{"compound": "trigonal LuTeI", "space_group": "P3m1", "method": "DFT-r2SCAN", "ion-clamped dielectric constant": 5.86}
{"compound": "CuSH", "space_group": "R3m", "method": "r2SCAN+rVV10, averaged at 300 K", "⟨mh*⟩ [m0]": 0.61}